Formula & Case & Method & Remark & Intrinsic coercive field for forward switching, from the steepest slope of the energy path [MV/cm] & Intrinsic coercive field from the maximum slope of the switching path, backward [MV/cm] \\
\hline
La/Ta co-substituted Pca2₁ HfO$_{2}$ (La on 6.25% of cation sites, Ta on 6.25% of cation sites) & zero external stress, single Hf$_{28}$La$_{2}$Ta$_{2}$O$_{64}$ SQS cell, concerted ferroelectric switching via tetragonal geometry & PBEsol & the same calculation in r2SCAN+rVV10 missed its lab check; real films switch at far lower fields & 13.6 & 14.7 \\
w-Al$_{0.75}$Sc$_{0.25}$N:Y with Y at 16.7% of cation sites & ε = -2% (biaxial), (0001) film, Al$_{28}$Sc$_{12}$Y$_{8}$N$_{48}$ SQS supercell, collective wurtzite-to-wurtzite inversion via the layered-hexagonal geometry & PBEsol & the same calculation in r2SCAN+rVV10 missed its lab check; real films switch at far lower fields & 32.0 & 31.5 \\
Ti-alloyed polar Pca2₁ ZrO$_{2}$ with Ti on 6.25% of cation sites & film orientation (001), biaxial strain 0%, one Zr$_{30}$Ti$_{2}$O$_{64}$ SQS, switching path: uniform, via Pbcm, oxygen through the cation planes & r²SCAN & the same calculation in r2SCAN+rVV10 missed its lab check; real films switch at far lower fields & 13.7 & 13.7 \\
ZrO$_{2}$ in the polar orthorhombic Pca2_1 structure with Al replacing 6.25% of the cations and O vacancies on 1.56% (compensating) and 1.56% (uncompensated) of the O sites & zero stress, single Zr$_{30}$Al$_{2}$O$_{62}$ SQS, homogeneous polarization switching via Pbcm, O ions crossing the cation planes & r²SCAN & the same calculation in r2SCAN+rVV10 missed its lab check; real films switch at far lower fields & 15.2 & 13.1 \\
polar orthorhombic (Pca21) ZrO2 with Y on 3.12% of the cation sites and Ta on 3.12% of the cation sites & stress-free, one quasi-random Zr30YTaO64 cell, uniform polarization reversal with the polar and spacer layers swapping roles & r²SCAN & the same calculation in r2SCAN+rVV10 missed its lab check; another path to the same state is lower; real films switch at far lower fields & 12.2 & 12.2 \\
w-GaN:Y with Y at 33.3% of cation sites & ε = -1% (biaxial), (0001) film, Ga$_{32}$Y$_{16}$N$_{48}$ SQS supercell, collective wurtzite-to-wurtzite inversion via the layered-hexagonal geometry & r²SCAN & the same calculation in r2SCAN+rVV10 missed its lab check; real films switch at far lower fields & 30.8 & 31.4 \\
Ge-alloyed polar Pca2₁ Hf$_{0.5}$Zr$_{0.5}$O$_{2}$ with Ge on 6.25% of cation sites & Hf$_{15}$Zr$_{15}$Ge$_{2}$O$_{64}$ SQS (one configuration), (111) film strained biaxially by -1%, collective polarization reversal with role reversal of polar and spacer layers & LDA & the same calculation in r2SCAN+rVV10 missed its lab check; real films switch at far lower fields & 8.8 & 8.8 \\
polar orthorhombic (Pca21) Hf0.5Zr0.5O2 with Yb on 12.5% of the cation sites and compensating vacancies on 3.12% of the O sites & stress-free, one quasi-random Hf14Zr14Yb4O62 cell, uniform polarization reversal with the polar and spacer layers swapping roles & r²SCAN & the same calculation in r2SCAN+rVV10 missed its lab check; real films switch at far lower fields & 6.3 & 1.6 \\
Gd–Ge co-doped polar o-phase ZrO$_{2}$ (Pca2_1) with Gd on 6.25% and Ge on 3.12% of cation sites, compensated by vacancies on 1.56% of O sites & zero external stress, single Zr$_{29}$Gd$_{2}$GeO$_{63}$ SQS cell, concerted ferroelectric switching via tetragonal geometry & LDA & the same calculation in r2SCAN+rVV10 missed its lab check; probably an upper bound; real films switch at far lower fields & 11.9 & 9.5 \\
polar orthorhombic HfO$_{2}$ (space group Pca2₁) & (111) film, biaxial strain ε = +2%, uniform switching, tetragonal pathway & r²SCAN+rVV10 & this method missed its lab check; the tetragonal structure is no minimum here, so the path may pass by others; real films switch at far lower fields & 15.5 & 15.5 \\
polar orthorhombic HfO$_{2}$ (space group Pca2_1) with 6.25% of the cations replaced by La and 3.12% of the anions replaced by F & zero external stress, single Hf$_{30}$La$_{2}$O$_{62}$F$_{2}$ SQS cell, concerted ferroelectric switching via tetragonal geometry & PBEsol & the same calculation in r2SCAN+rVV10 missed its lab check; the tetragonal structure is distorted; real films switch at far lower fields & 16.0 & 14.3 \\
polar orthorhombic (Pca21) HfO$_{2}$ with Al on 6.25% of the cation sites and compensating vacancies on 1.56% of the O sites & film orientation (111), biaxial strain -1%, one Hf$_{30}$Al$_{2}$O$_{63}$ SQS, switching path: uniform, via Pbcm, oxygen through the cation planes & PBEsol & the same calculation in r2SCAN+rVV10 missed its lab check; real films switch at far lower fields & 19.1 & 16.4 \\